{"formula": "ordered Cd₀.₆Zn₀.₁Hg₀.₃Se₀.₂Te₀.₈", "sg": "Pm", "xc": "Stillinger-Weber (force field)", "cell volume per atom [A^3/atom]": 32.0}